{"formula": "V5P3", "sg": "#193", "case": "neutral P_{V} defect (8-fold site), 32 atoms/cell", "xc": "PBEsol", "density of states within about 0.4 eV of the Fermi level [states/eV per atom]": 0.855}
{"formula": "SnHfTe4", "sg": "#156", "case": "I_{Te} defect (site 3 of 4), substitution level 1/16", "xc": "TM", "remark": "doubtful: it includes the strain energy of another functional's geometry", "substitution energy [eV]": -0.29}
{"formula": "Ga5NiPdSr(100) surface", "sg": "#44", "case": "t_film = 10.0 Å", "xc": "PBEsol", "density of states within about 0.2 eV of the Fermi level [states/eV per atom]": 0.500}
{"formula": "V2SeS3H2", "sg": "Pm", "xc": "r2SCAN+D3(BJ)", "mean distance from Se to its 6 nearest neighbours [Å]": 2.489, "mean distance from S to its 6 nearest neighbours [Å]": 2.393}